Simulation summary

compound & space group & method & net magnetic moment μ [μ_B/atom] \\
\hline
Hf$_3$Ir$_3$Ge$_2$Si & #189 & PBEsol & 0.00 \\
Zr$_3$InC & #221 & r2SCAN & 0.00 \\